First-principles data

With PBE, we obtain for neutral Ge_Sn (site 2 of 3) in Sn3GeSi8 (No. 8) (36-atom cell, from the pure elements) (remark: doubtful: it includes the strain energy of another functional's geometry) an E_form of -0.55 eV.
With rVV10, we obtain for Ge2SSe (P21/m) a directionally averaged hole effective mass (harmonic mean) of 0.565 mₑ.
With PBE, we obtain for the (0001) surface of AuInSn (R-3m) (15.3 Å film) (remark: doubtful: it includes the strain energy of another functional's geometry) a surface formation energy of 0.37 J/m².
Calculations on a 2D form of GeCr2SiTe6 (No. 146) (2 layers) with MACE-MPA-0+D3(BJ) (machine-learned potential) yield a cleaving energy of 0.47 J/m².
Calculations on NbSiC2 (No. 156) with PBE yield a minimum optical phonon frequency ω_min at the Γ point (imaginary modes negative) of 147.2 cm⁻¹.
With PBEsol, we obtain for neutral Va_Cl (3-fold site) in BaCl2 (No. 62) (24-atom cell) a total magnetic moment per cell of 1.004 Bohr magnetons and a maximum local spin moment of 0.021 Bohr magnetons.
With rev-vdW-DF2, we obtain for a 2D form of SnPtSe4 (No. 11) (2 layers) a mean nearest-neighbor separation of 2.589 angstrom, a thickness excluding van der Waals radii of 9.173 angstrom and an avg. interlayer spacing of 5.789 angstrom.
With r²SCAN+D3(BJ), we obtain for a (110) slab of rocksalt LiI (8.5 Å film) (remark: doubtful: it includes the strain energy of another functional's geometry) a surface formation energy of 0.30 J/m².